Computed values

CoNi₃Si₈ in C2/m, (100) plane strained biaxially by +2% | DFT (PBEsol) | calculated band gap: 0.0 eV
Cd2BeS3 in P3m1 | GW (G0W0@PBE) | calculated band gap: 2.6 eV